Task: estimate the DFT-r2SCAN result for tau-manganese aluminum (P4/mmm, No. 123).
Answer: magnetic moment 0.00 μB per atom

Q: What does VASP (PBE) give for mixed I/H-terminated Si(111) (I:H = 2:1) (remark: counted from the hydrogen-terminated face)?
A: The added surface stress is -0.751 N/m.

Q: What does r²SCAN+rVV10 give for Zn5TeSe4 (R3m)?
A: The magnetic moment is 0.00 μB per atom.

Task: estimate the PBEsol interface lineup with HSE06 oxide band edges result for the TiC/1.8 nm HfO$_2$/0.74 nm SiO$_2$ gate stack (cap plane: 2 Sc, O plane: 3 N).
Answer: effective work function 4.59 eV